Calculated properties

Compound & Symmetry & Functional & Colour CIELAB (L*) & Colour CIELAB (a*) & Colour CIELAB (b*) & Colour CIELAB (C*) \\
\hline
Tl2Sn2Se3 & C2/m & r²SCAN+rVV10 & 77 & -2 & -2 & 3 \\